DFT results

r2SCAN+rVV10, for the best-conducting or the mean polarisation gives Ba2As (R-3m, no. 166) a photon energy at which transitions between bands give an ε2 of 1 for the best-conducting or the mean polarisation of 0.97 eV and an energy of the lowest plasmon for the best-conducting or the mean polarisation of 0.82 eV.
DFT (PBEsol) predicts that YRh6Si3B (P-6m2, no. 187) has a logarithmic mean energy of the phonons that couple of 21.1 meV and a product of λ and the phonons' mean square energy of 193 meV².
DFT (r2SCAN) predicts that Na2HPO4 (Pmn21) has a largest coupling of a longitudinal thickness vibration of 15.3 %, a largest longitudinal piezoelectric strain coefficient of 10.8 pC/N, a largest longitudinal piezoelectric stress coefficient of 0.90 C/m², a largest transverse coefficient e31,f of a clamped film of 0.36 C/m², a largest longitudinal piezoelectric voltage coefficient of 193.0 mV m/N and a largest harvesting figure e31,f²/ε of 3.3 GPa.
r2SCAN+rVV10 gives LiCu3Be(BF4)F8 (P1, no. 1) a computed band gap of 1.2 eV.
DFT (r2SCAN) gives SrLaSi3 (Cmcm, no. 63) a net magnetic moment of 0.0 μB per atom.
hybrid DFT (HSE06) gives PoO2 (Fm-3m) a formation energy of -0.8 eV per atom. Measurements on it find a formation enthalpy of -60 kcal/mol, or -0.867 eV/atom (298 K).
r2SCAN+rVV10 predicts that BaCa2Bi2 (P-3m1, no. 164) has a volume of 40 Å³ per atom.
r2SCAN+rVV10 gives Cs2Te5 (C2/m, no. 12) a formation energy of -0.7 eV per atom.
DFT (r2SCAN) gives VO2(OH) (Cc) a volume of 9 Å³ per atom.
DFT (r2SCAN) gives delafossite CuInO2 a net magnetic moment of 0.0 μB per atom.
r2SCAN+rVV10 gives SnO (P21/c) a density of 5.83 g/cm³, an energy above competing phases of 55 meV/atom and a cohesive energy of 4.52 eV/atom. In experiments on SnO (P4/nmm), the density is 6.45 g/cm³ (given as specific gravity) and the cohesive energy is 4.338 eV per atom (atomisation enthalpy at 298 K).
DFT (r2SCAN) gives CsLaO2 (R3m, no. 160) a formation energy of -2.8 eV per atom.